r2SCAN+rVV10//rev-vdW-DF2 run on elementary step RuH2(PF3)4* → RuH2(PF3)3* + PF3* on RuAl(110) with mixed Al/Ru termination (remark: the same calculation in rev-vdW-DF2 missed its lab check; a pose with a barely broken bond is lower; only an estimate, as no saddle converged; the slab's lower magnetic state isn't used) finished: reaction barrier measured from the adsorbed reactant = 0.28 eV
optB88-vdW//rev-vdW-DF2 run on bond-breaking step CH3CH2OH* → CH3CHOH* + hydrogen adatom on molybdenum (110) with a preadsorbed PF3 density of 3.6 nm⁻², slab area 1.12 × 10⁻¹⁴ cm² per cell (remark: the same calculation in rev-vdW-DF2 missed its lab check on clean surfaces' barriers) finished: reaction barrier measured from the adsorbed reactant = 0.88 eV, activation energy of the reverse reaction from the separately adsorbed products = 1.01 eV, ΔETS relative to the clean surface (gas-phase reference for both) = -0.30 eV
r2SCAN+rVV10//rev-vdW-DF2 run on Rh(CH2CHCH2)2* fragmentation step giving Rh(CH2CHCH2)* + CH2CHCH2* on an Rh(100) slab (remark: the same calculation in rev-vdW-DF2 missed its lab check) finished: reaction barrier measured from the adsorbed reactant = 0.33 eV
optB88-vdW//rev-vdW-DF2 run on bond-breaking step CH3CH2I* → C2H5* + iodine adatom on ruthenium (0001) with a preadsorbed CH3 density of 5.9 nm⁻², slab area 1.02 × 10⁻¹⁴ cm² per cell (remark: the same calculation in rev-vdW-DF2 missed its lab check on clean surfaces' barriers) finished: reaction barrier measured from the adsorbed reactant = 0.10 eV, activation energy of the reverse reaction from the separately adsorbed products = 1.74 eV, ΔETS relative to the clean surface (gas-phase reference for both) = 0.37 eV
r2SCAN+rVV10//rev-vdW-DF2 run on reaction Ir(C2H4)2(acac)* → Ir(CH3C(O)CC(CH3)O)(C2H4)2* + H* on Ir(211) precovered with 4.4 Al per nm², 1.82 nm² cell, acac: acetylacetonate (remark: the same calculation in rev-vdW-DF2 missed its lab check on clean surfaces' barriers; an adsorbed state may be short-lived; the barrier may be far too high, as the path may not begin at the reactant's lowest pose) finished: reaction barrier measured from the adsorbed reactant = 0.68 eV
optB88-vdW//rev-vdW-DF2 run on the reaction CoCp(CO)2* → Co(cyclo[CCHCHCHCH])(CO)2* + H* on Co/Si-terminated CoSi(100) precovered with 6.4 Cl per nm², 1.56 nm² cell (remark: the same calculation in rev-vdW-DF2 missed its lab check on clean surfaces' barriers; the surface itself rearranges; the layer rearranges into a higher form than its reference, and a lower one may exist) finished: reaction barrier measured from the adsorbed reactant = 0.99 eV
rev-vdW-DF2 run on surface reaction Cu(CH3CH(CH2)CH3)(ad) → Cu(ad) + CH3CH(CH2)CH3(ad) on Al/Cu-terminated η2-CuAl (001) in the b < c < a axis convention (remark: this method missed its lab check) finished: reaction barrier measured from the adsorbed reactant = 0.70 eV